## α-gallium nitride, pair made of substitutional Fe on the Ga site and substitutional Zn on the Ga site, charge 0, spin 2, about C1 symmetry, nucleus: Ga with 4 N at 1.94 to 1.98 Å, 3.2 Å from the atom with the most spin
HSE06 results
CQ(⁶⁹Ga): 11.9 MHz
η: 0.13
net unpaired spin inside the atomic Voronoi polyhedron: 0.011 electrons
local s-channel spin population (PAW-sphere projection): 0.003 electrons
local p-channel spin population (PAW-sphere projection): 0.008 electrons
d-projected spin magnetization within the atom's PAW sphere: 0.001 electrons

## monoclinic gallium oxide, substitutional Mo on the Ga site, charge 0, spin 3/2, on the Ga site with 6 O at a mean 2.00 Å, about Cs symmetry, nucleus: Ga with 6 O at 1.93 to 2.08 Å, 3.09 Å from the atom with the most spin, mean of 2 alike
DD-PBE0 on HSE06 geometries results
CQ(⁶⁹Ga): -7.36 MHz
net unpaired spin inside the atomic Voronoi polyhedron: 0.008 electrons

## wurtzite aluminum nitride, pair made of substitutional Ga on the Al site and substitutional Ti on the Al site, charge 0, spin 1/2, about C1 symmetry, nucleus: Ga with 4 N at 1.93 to 1.96 Å, part of the defect, 3.19 Å from the atom with the most spin
PBEsol on HSE06 geometries results
remark: the sign means little, as η is near 1
CQ(⁶⁹Ga): 6.16 MHz